Al4As3Bi (P3m1) | DFT-PBEsol | E_form: -0.24 eV atom⁻¹
Ge2SeSO6 (Pm) | DFT-PBE (remark: doubtful: it includes the strain energy of another functional's geometry) | E_form: -0.95 eV atom⁻¹
AlCuInMn (P4mm) | DFT-PBE | E_form: -0.02 eV atom⁻¹
GeHfO8PbSi (Imm2) | WC (remark: doubtful: it includes the strain energy of another functional's geometry) | E_form: -2.08 eV atom⁻¹
GePd2Pt2Si3 (Pm) | PW91 (remark: doubtful: it includes the strain energy of another functional's geometry) | E_form: -0.54 eV atom⁻¹
Fe4Mn (I4/mmm) | DFT-PBE (remark: doubtful) | E_form: 0.07 eV atom⁻¹
Mo3Se2Te6W (P-6m2) | DFT-PBEsol (remark: doubtful: it includes the strain energy of another functional's geometry) | E_form: -0.29 eV atom⁻¹
PbCdS2 (Pmn21) | PET-MAD-S 1.6 (machine-learned potential) (remark: doubtful: it relaxed to a cell whose proportions differ from the given one's by over 8%) | E_form: -0.71 eV atom⁻¹
Ag2BCuN2 (I4/mmm) | DFT-PBEsol | E_form: 0.65 eV atom⁻¹
N2NbTa (Imm2) | DFT-PBEsol | E_form: -1.32 eV atom⁻¹
AlAsCd3Ir3 (Pmm2) | SevenNet-0 (machine-learned potential) (remark: doubtful: it relaxed to a cell whose proportions differ from the given one's by over 8%) | E_form: -0.10 eV atom⁻¹
C3Si5 (P3m1) | DFT (LDA) (remark: doubtful: it includes the strain energy of another functional's geometry) | E_form: 0.22 eV atom⁻¹